Computed values

Within r2SCAN+rVV10, a Cl atom (bonded to Al; one of 3 alike) of intact adsorbed AlCl3 on 2×1-reconstructed Si(100) slab with both atoms of every dimer singly H-terminated (0.85 nm⁻² coverage) is found to have a chlorine–aluminum bond length of 2.10 Å and a Δz above the uppermost heavy atom of the adsorbate-free surface of 2.1 Å. Cl_i diffusion in Cu [Fm-3m] (HCl and H2 partial pressures of 1 bar each, dilute-solution approximation, compound formation neglected) was studied in RPBE + harmonic transition-state theory on rescaled r2SCAN geometries and vibrations (remark: not checked against measurements; the small cell strains the interstitial, raising its energy; the small cell strains the saddle, raising its energy), where its log₁₀ of the permeability Φ (atoms m⁻¹ s⁻¹) at 100 °C equals -51.2, its log₁₀ of the permeability Φ (atoms m⁻¹ s⁻¹) at 400 °C equals -20.7 and its log₁₀ of the permeability Φ (atoms m⁻¹ s⁻¹) at 800 °C equals -6.4. the Mo surface vacancy on bcc Mo(111) (surface reconstruction not considered) was studied in r2SCAN meta-GGA (remark: this method missed its lab check on pure metals' adatoms; this ideal face wouldn't be stable in equilibrium), where its activation energy for migration equals 1.54 eV and its activation energy of diffusion, formation plus migration equals 2.21 eV. The recoil ejection of OH from the surface of rearranged form of amorphous SiO2 with OH (OH launched as a whole with 7.304 eV along the outward normal, its O having 1 bond to surface Si and lying 0.31 Å below the outermost atom, 1.45 nm² surface cell, T = 0 K, single trajectory) was studied in r2SCAN molecular dynamics (remark: a learned potential made the glass), where its largest substrate-atom displacement u_max at the instant the emitted OH gets clear equals 1.10 Å. Within LC-ωPBE-D3(BJ)/SMD//B3LYP-D4, Si–O bond cleavage in Si(OSiH3)F2-OSiH3 (a cluster model of SiO2) by NH2O⁻ in aqueous solution (3 additional explicit water molecules, 1 M etchant, associative mechanism) (remark: this method missed its lab check) is found to have a Gibbs free energy of the product complex relative to the separated reactants at 25 °C of -35.2 kJ mol⁻¹. A full inhibitor layer of (dimethylamino)dimethyl(3,3,3-trifluoropropyl)silane (bound by SiMe2(C2H4CF3)(NMe2) + H* → SiC5H10F3* + C2H7N) on a-Al2O3 with a surface OH coverage of 7.2 per nm² (1.8 molecules per nm² in a 1.11 nm² surface cell) was studied in HSE06-D3(BJ)//r2SCAN+rVV10 (remark: r2SCAN+rVV10 missed its lab check on layers' densities and losses; one patch of a glass that a learned potential made; the slab has a lower form), where its mean ΔE_r per molecule equals -1.35 eV and its reaction energy for returning the most weakly bound molecule to the layer equals -1.38 eV. Within HSE06 hybrid DFT, the complex formed by a Ge-for-Si substitution and interstitial O in β-Si3N4 (charge -1, spin 1/2, about C1 symmetry, nucleus: Ge with 4 N at 1.82 to 1.83 Å, part of the defect, 2.71 Å from the atom with the most spin) (remark: this charge is never the stable one; the isotropic part lacks core polarization) is found to have an a_iso(⁷³Ge) of 0.22 MHz and an anisotropic ⁷³Ge hyperfine coupling constant b (A∥ = a + 2b) of -0.16 MHz. Within r2SCAN+rVV10//rev-vdW-DF2, CN adlayer on the Ru(10-15) surface (surface cell area 1.35 nm²) (remark: the surface itself rearranges) is found to have an integral formation energy per adsorbate at 11.8 nm⁻² coverage, vs. CH4(g), NH3(g) and H2(g) of 2.42 eV, an integral formation energy per adsorbate at 14.8 nm⁻² coverage, vs. CH4(g), NH3(g) and H2(g) of 2.80 eV and an integral formation energy per adsorbate at 15.5 nm⁻² coverage, vs. CH4(g), NH3(g) and H2(g) of 2.86 eV. F⁺ fragment ion production via e⁻ + TiF2(NH3) → TiF(NH3) + F⁺ + 2e⁻ in the gas phase was studied in CCSD(T)//ωB97X-D3(BJ) (remark: not checked against measurements; a ground state's spin is unsure), where its 0 K thermochemical threshold energy equals 24.21 eV. Within ωB97M-V/SMD//B3LYP-D4 with no outer waters, the aqueous conversion of [Hf(SO4)2(H2O)4] (dodecahedral, singlet, ligand bound by 4 sulfuryl O) to [Hf(SO4)2(H2O)6] (square antiprismatic, singlet, ligand bound by 2 sulfuryl O) (balanced by liquid water; ligand, in any protonation state: sulfate) (remark: not checked against measurements) is found to have a standard free energy change ΔG° at 25 °C of 24.3 kJ mol⁻¹. an O vacancy near the interface of orthorhombic Hf0.5Zr0.5O2(100) on amorphous Al2O3 (0.0 Å into the amorphous Al2O3 from interface 1, total charge 0, reaction: among the atoms of the O vacancy + H2, a step that breaks Al-H and Al-H and forms Zr-H and Hf-H) was studied in HISS + transition-state theory with a kT/h prefactor (remark: one path at one site in one model; a more direct path may be much lower; a higher saddle may be missing; more than one step, with one saddle converged; not checked against measurements), where its base-10 logarithm of the zero-point-corrected forward rate in s⁻¹ at 125 °C equals -0.6 and its base-10 logarithm of the zero-point-corrected forward rate in s⁻¹ at 400 °C equals 5.1. HCO* → CO* + H* on Ni/Si-terminated NiSi(111) was studied in r2SCAN+rVV10//rev-vdW-DF2 (remark: not checked against measurements), where its surface reaction energy ΔE, each adsorbate in its own cell equals 0.63 eV. the surface reaction CH2C(O)CHCHCHCH_ads → CHCHCHCHC(CH)O_ads + H_ads on single-crystal Ir(211) was studied in optB88-vdW//rev-vdW-DF2 (remark: the same calculation in rev-vdW-DF2 missed its lab check), where its activation barrier relative to the adsorbed reactant equals 0.74 eV. Within CCSD(T)//ωB97X-D3(BJ), H⁺ fragment ion production via e⁻ + HfH2F2 → HfHF2 + H⁺ + 2e⁻ in the gas phase (remark: not checked against measurements) is found to have a 0 K thermochemical threshold energy of 17.03 eV. the reaction SiCl4* → SiCl3* + Cl* on Si-terminated Mo5Si3(110) was studied in RPBE//rev-vdW-DF2 (remark: the reactant is unbound in this method, so this means little), where its activation barrier relative to the adsorbed reactant equals 0.86 eV. Within ωB97M-V/SMD//B3LYP-D4 with no outer waters, the complexation of aqueous Ti(OH)4(H2O)2 by C3H4O4 to form TiO(C3H2O4)(H2O)3 plus 2 H2O (ligand, in any protonation state: malonate) (remark: not checked against measurements, and ωB97M-V/SMD's mean absolute error on binding constants is 8.1 log units) is found to have a decimal logarithm of the equilibrium constant K at 25 °C of 8.3 and a standard Gibbs free energy of reaction at 25 °C of -47.2 kJ mol⁻¹. Pt5AlP [P4/mmm] (at the r2SCAN equilibrium geometry) was studied in HSE06 + Boltzmann transport with a constant relaxation time (remark: the same calculation in r2SCAN missed its lab check on Hall coefficients for a constant mean free path; a component's sign depends on the scattering that is assumed), where its ordinary low-field Hall coefficient R_H for B ∥ a at 295 K (negative for electrons) equals 11.0 ×10⁻¹⁰ m³/C, its ordinary part of the weak-field Hall coefficient at 295 K for H//c (R_H < 0 if electron-like) equals 1.93 ×10⁻¹⁰ m³/C and its orientationally averaged weak-field ordinary Hall coefficient at 295 K equals 8.00 ×10⁻¹⁰ m³/C. Within ωB97X-D3(BJ), the gas-phase ligand exchange MoCl5 + SiH(CH3)3 → MoHCl4 + SiCl(CH3)3 is found to have an entropy of activation at 298 K and 1 bar (doublet pathway, from separated reactants) of -173.2 J/(mol K) and a ZPE contribution to ΔH‡ relative to the separated reactants on the doublet surface of 4.1 kJ mol⁻¹. a 3-atom Sn cluster on bare AlN(10-10) (unreacted with the surface) was studied in rev-vdW-DF2 (remark: the same calculation in r2SCAN+rVV10 missed its lab check), where its energy of the heaped or upright form less the flat-lying form equals 1.21 eV. the aqueous cleavage of the Ge-Si bond of Ge(SiH3)3-SiH3 (a cluster model of SiGe) by OH⁻ (3 further explicit waters, etchant at 1 mol/L, direct path with no adduct) was studied in LC-ωPBE-D3(BJ)/SMD//B3LYP-D4 (remark: this method missed its lab check; ωB97M-V's barriers for Ge and SiGe are far above those from measured etch rates), where its free energy of activation ΔG_act (25 °C, max. rise from reactants or any prior minimum) equals 145.6 kJ mol⁻¹ and its log10 of the Eyring rate constant per bond (s⁻¹) at 25 °C and 1 M etchant equals -12.7. gaseous BH(OMe)2 (name: dimethoxyborane) was studied in ωB97M-V//ωB97X-D3(BJ), where its O 2p character of the orbital vacated on vertical ionization equals 77 %, its H 1s character of the orbital vacated on vertical ionization equals 14 %, its C 2p character of the orbital vacated on vertical ionization equals 7 % and its RMS radius of the orbital vacated by vertical ionization equals 1.8 Å. Within DFT (PBEsol), CaHfO3 in its perovskite form (biaxially strained (001) film, ε = 0%, Pnma structure, pseudocubic axes a_pc ≤ b_pc) (remark: the same calculation in r2SCAN+rVV10 missed its lab check; functionals give different space groups; r2SCAN+rVV10 missed a lab check of how strain shifts anatase's soft mode) is found to have a soft-mode frequency ω_s in the a direction of 181 cm-1, a b-axis soft-mode frequency of 85 cm-1, a soft-mode frequency along the c axis of 181 cm-1, a soft-mode fraction of the ionic dielectric tensor component ε_ion,aa of 0.26, a fraction of the b-axis ionic permittivity due to the soft mode of 0.29 and a soft-mode dielectric strength normalised to the sum over all polar phonons (E ∥ c) of 0.26. Within r2SCAN+rVV10//rev-vdW-DF2, C2H5* → C2H4* + H* on Al/Ni-terminated NiAl(110) (remark: not checked against measurements) is found to have a surface reaction energy ΔE, each adsorbate in its own cell of -0.15 eV. An O atom (neighbours Ga at 1.83 Å (which has 4 O), Zn at 1.86 Å (3 O), Ga at 1.92 Å (3 O); 2.27 Å from the defect) at an O vacancy (charge 0; the missing O was bonded to 1 In, 1 Ga and 1 Zn; nearest metals Ga at 1.5 Å, In at 1.9 Å, Zn at 2.2 Å, Ga at 3.3 Å and Ga at 3.4 Å) in low-density amorphous InGaZnO4 (4.75 g/cm³) was studied in r2SCAN with half a core hole (remark: such values missed their lab check; a learned potential made the glass), where its O K-edge absorption onset shift relative to the same atom without the defect equals -0.23 eV and its O K-edge absorption centroid shift relative to the same atom without the defect equals 0.00 eV. Within HSE06 on r2SCAN+rVV10 geometries, ZrO2 (monoclinic, P21/c) with an overall Y cation-site occupancy of 6.25%, a compensating O-site vacancy fraction of 1.56% and dopants filling in sequence consecutive cation planes parallel to the polar phase's ac plane (no external stress, supercell composition Zr30Y2O63) (remark: not checked against measurements) is found to have a highest occupied level relative to that of the polar Pca2_1 phase, aligned at the anions of -0.02 eV and a CBM relative to the polar Pca21 phase's CBM, anion-aligned of 0.13 eV. Within r2SCAN+rVV10, a Fe-for-In substitution in ZB InAs is found to have a number of singly occupied orbitals in the 0 charge state of 5 and a local magnetic moment on the Fe atom in charge state 0, within its PAW sphere of 3.58 μB. the gas-phase reaction Al(C2H5)3 → Al(C2H5)2 + C2H5 was studied in r2SCAN-D4//PBE0-D3(BJ) (remark: not checked against measurements), where its Δ_rH(298 K) equals 290.0 kJ mol⁻¹. An O atom (bonded to 3 Ga; 1.92 Å from the defect) at an O vacancy (charge +2; the missing O was bonded to 3 Ga; nearest metals Ga at 1.7 Å, Ga at 2.1 Å, Ga at 2.2 Å, Ga at 2.4 Å and Ga at 3.2 Å) in amorphous In-Ga oxide (In:Ga = 1:5) was studied in LAK on r2SCAN geometries (remark: such values missed their lab check; a learned potential made the glass), where its ¹⁷O quadrupolar coupling constant C_Q equals -2.53 MHz. Within LC-ωPBE-D3(BJ)/SMD//B3LYP-D4, H3PO4-induced Si–N bond scission at the Si(OH)2-NH unit of the silicon nitride model ring Si(OH)2NH(SiH2NH) in water (extra explicit waters: 3, etchant: 1 M, mechanism: associative, path: alternative to the lowest found) (remark: this method missed its lab check; rough, as a constrained structure stands in for a saddle; ωB97M-V's Si-N barriers are far below those from measured etch rates) is found to have a free energy of activation ΔG_act (25 °C, max. rise from reactants or any prior minimum) of 12.4 kJ mol⁻¹. Within r2SCAN+rVV10, the band of the Ge-O stretch of OH bonded to Ge (2 modes per cell) at the reacting site before the step O-H* + Hf(NMe2)4 → O-Hf(NMe2)3* + HNMe2 on Ge(100)-(2×1), with one OH and one H on each dimer, and every OH on the same side of the row (1.3 nm² cell) (remark: not checked against measurements; this method's intensities are noisy on Si and Ge, and weak ones by twofold or more) is found to have an IR intensity per cell with the field normal to the surface of 50 km/mol. Within ωB97M-V without VV10//ωB97X-D3(BJ), gaseous Ru(OH)4 (name: tetrahydroxoruthenium) is found to have an electric dipole moment of 1.96 D. tetragonal P42/nmc ZrO2 with Ti substituting 6.25% of the cations (epitaxially strained to the (001) plane of the polar phase at -3% biaxial strain, in its own lowest-energy orientation, single Zr30Ti2O64 SQS) was studied in r2SCAN meta-GGA (remark: the same calculation in r2SCAN+rVV10 missed its lab check), where its ε_r^S (static, mean) equals 41.9, its out-of-plane static permittivity at constant strain, with the four-fold axis perpendicular to the film equals 18.2, its ε_min^S (static, smallest principal value) equals 18.1, its intermediate principal value of the clamped static dielectric tensor equals 49.6 and its largest principal low-frequency dielectric constant, clamped (fixed strain) equals 57.9.